First-principles data

## Ba4Te3S in Pmmm
r2SCAN+rVV10 results
sulfur electric field gradient (V_zz): 1.09 ×10²¹ V/m²
η of the EFG at S: 0.82
S quadrupolar coupling constant C_Q (absolute value): 1.83 MHz
highest pure quadrupole resonance frequency of sulfur: 1.01 MHz

## beta-K2Hg3Ge2S8
r2SCAN+rVV10 results
potassium electric field gradient (V_zz): -0.48 ×10²¹ V/m²
η of the EFG at K: 0.79
K quadrupolar coupling constant C_Q (absolute value): 0.703 MHz
highest pure quadrupole resonance frequency of potassium: 0.386 MHz
germanium electric field gradient (V_zz): -3.62 ×10²¹ V/m²
η of the EFG at Ge: 0.87

## scandium zirconium titanium nitride Sc3ZrTi2N6 in C2/m, no. 12
r2SCAN results
zirconium electric field gradient (V_zz): 0.46 ×10²¹ V/m²
η of the EFG at Zr: 0.24
Zr quadrupolar coupling constant C_Q (absolute value): 1.98 MHz
highest pure quadrupole resonance frequency of zirconium: 0.587 MHz
titanium electric field gradient (V_zz): -0.58 ×10²¹ V/m²
η of the EFG at Ti: 0.19

## Y-Au-Al compound YAu3Al3 in P2_1/m, no. 11
r2SCAN results
yttrium electric field gradient (V_zz): 4.98 ×10²¹ V/m²
η of the EFG at Y: 0.82

## rubidium scandium selenide RbScSe2 in P6_3/mmc, no. 194
r2SCAN+rVV10 results
rubidium electric field gradient (V_zz): -7.73 ×10²¹ V/m²
η of the EFG at Rb: 0.00
Rb quadrupolar coupling constant C_Q (absolute value): 24.9 MHz
highest pure quadrupole resonance frequency of rubidium: 12.5 MHz
scandium electric field gradient (V_zz): 0.28 ×10²¹ V/m²
η of the EFG at Sc: 0.00

## Cs2Sn2Sb2Te in C2/m, no. 12
r2SCAN+rVV10 results
cesium electric field gradient (V_zz): 7.12 ×10²¹ V/m²
η of the EFG at Cs: 0.45
Cs quadrupolar coupling constant C_Q (absolute value): 0.591 MHz
highest pure quadrupole resonance frequency of cesium: 0.124 MHz
tin electric field gradient (V_zz): -1.85 ×10²¹ V/m²
η of the EFG at Sn: 0.12

## La-Mg-Cu-Ga compound La2MgCu4Ga3 in P-4m2, no. 115
r2SCAN results
lanthanum electric field gradient (V_zz): 7.28 ×10²¹ V/m²
η of the EFG at La: 0.30
La quadrupolar coupling constant C_Q (absolute value): 36.2 MHz
highest pure quadrupole resonance frequency of lanthanum: 7.69 MHz
magnesium electric field gradient (V_zz): 1.01 ×10²¹ V/m²
η of the EFG at Mg: 0.00

## C22H28I2N4O2PtS2 in P-1
r2SCAN+rVV10 results
oxygen electric field gradient (V_zz): -15.3 ×10²¹ V/m²
η of the EFG at O: 0.13
O quadrupolar coupling constant C_Q (absolute value): 9.45 MHz
highest pure quadrupole resonance frequency of oxygen: 2.83 MHz
sulfur electric field gradient (V_zz): 18.4 ×10²¹ V/m²
η of the EFG at S: 0.36

## lanthanum silver gold carbide La6Ag2AuC in P2_1/c, no. 14
r2SCAN results
silver electric field gradient (V_zz): 8.32 ×10²¹ V/m²
η of the EFG at Ag: 0.86
carbon electric field gradient (V_zz): 0.24 ×10²¹ V/m²
η of the EFG at C: 0.53

## Mn3Fe(PO4)6 in R3, no. 146
r2SCAN+U results
iron electric field gradient (V_zz): 0.10 ×10²¹ V/m²
η of the EFG at Fe: 0.00

## TlPaGeO5 in C2/c, no. 15
r2SCAN results
thallium electric field gradient (V_zz): 11.9 ×10²¹ V/m²
η of the EFG at Tl: 0.78
protactinium electric field gradient (V_zz): 48.4 ×10²¹ V/m²
η of the EFG at Pa: 0.22
germanium electric field gradient (V_zz): -1.52 ×10²¹ V/m²
η of the EFG at Ge: 0.73

## Nb3SI3Br3Cl in P3m1, no. 156
r2SCAN+rVV10 results
bromine electric field gradient (V_zz): -12.6 ×10²¹ V/m²
η of the EFG at Br: 0.47
Br quadrupolar coupling constant C_Q (absolute value): 94.1 MHz
highest pure quadrupole resonance frequency of bromine: 48.8 MHz
chlorine electric field gradient (V_zz): -6.97 ×10²¹ V/m²
η of the EFG at Cl: 0.00